When the hafnium molybdenum telluride HfMo₃Te₈ (space group #6) is calculated with r2SCAN (remark: doubtful: it includes the strain energy of another functional's geometry), the enthalpy of formation is -0.4 eV atom⁻¹. When M-type LuTaO4 (space group C2/c) is calculated with r2SCAN, the enthalpy of formation is -3.6 eV atom⁻¹. When intermetallic ScNbNi₂ (space group #6) is calculated with RPBE (remark: doubtful: it includes the strain energy of another functional's geometry), the enthalpy of formation is -0.3 eV atom⁻¹. When intermetallic Ca₃Ag₂ (space group #127) is calculated with SevenNet-l3i5 (machine-learned potential), the enthalpy of formation is -0.3 eV atom⁻¹. We ran LDA on SnSi₆C₅Ge₂ (space group #160) (remark: doubtful: it includes the strain energy of another functional's geometry) and found that its enthalpy of formation is 0.2 eV atom⁻¹. When YSc2InN4 (space group Cmme) is calculated with PET-MAD-S 1.6+D3(BJ) (machine-learned potential), the enthalpy of formation is -1.6 eV atom⁻¹. We ran rev-vdW-DF2 on GeTe (space group #186) and found that its enthalpy of formation is 0.1 eV atom⁻¹. In experiments on GeTe (R3m), the formation enthalpy is -32.64 kJ/mol (298 K). We ran PBE on the gold aluminum chromium sulfide AuAlCr₄S₈ (space group #216) and found that its enthalpy of formation is -0.7 eV atom⁻¹. When the titanium tin selenide TiSn₃Se₈ (space group #164) is calculated with r²SCAN+rVV10 (remark: doubtful: it includes the strain energy of another functional's geometry), the enthalpy of formation is -0.6 eV atom⁻¹. We ran PBEsol on spinel MgCo₂O₄ (started as Fd-3m) (remark: doubtful: it includes the strain energy of another functional's geometry) and found that its enthalpy of formation is -1.6 eV atom⁻¹. We ran PBE on the iridium nickel silicide IrNi₇Si₈ (space group #8) (remark: doubtful: it includes the strain energy of another functional's geometry) and found that its enthalpy of formation is -0.5 eV atom⁻¹. When the indium gallium nitride In₂GaN₃ (space group #9) is calculated with SevenNet-0 (machine-learned potential), the enthalpy of formation is -0.1 eV atom⁻¹.